Simulation summary

1. low-density amorphous InGaZnO4 (4.75 g/cm³), O atom (bonded to 2 Ga and 1 Zn; 2.79 Å from the defect) at an O vacancy holding one H (charge -1; as H on metal; the missing O was bonded to 1 In, 1 Ga and 1 Zn; nearest metals Zn at 1.6 Å, Ga at 2.0 Å, In at 2.5 Å, Ga at 3.2 Å and Zn at 3.7 Å): LAK on r2SCAN geometries (remark: such values missed their lab check; a learned potential made the glass; metals trap two of the electrons, and in HSE06 such forms are almost never as stable as charge +1) electric quadrupole coupling constant C_Q of the O-17 nucleus 4.52 MHz